Q: What does PBEsol (partly with r2SCAN force constants) + T-matrix and Boltzmann transport give for an iridium-on-silicon substitution in 3C-silicon carbide (F-43m) (q = +1, no scattering by free electrons or holes) (remark: the same calculation in r2SCAN missed its lab check on dopants that give free carriers; the defect's scattering is probably a little low; from a small supercell, whose images affect the defect strongly)?
A: The phononic thermal conductivity at room temperature with 1 × 10¹⁷ defects per cubic centimeter is 478 W/(m·K), the κ_lat(300 K) at a defect concentration of 1×10¹⁸ cm⁻³ is 450 W/(m·K), the lattice heat conductivity for 1 × 10¹⁹ defects per cubic centimeter at room temperature is 351 W/(m·K) and the lattice thermal conductivity at room temperature for a defect concentration of 1 × 10²⁰ cm⁻³ is 162 W/(m·K).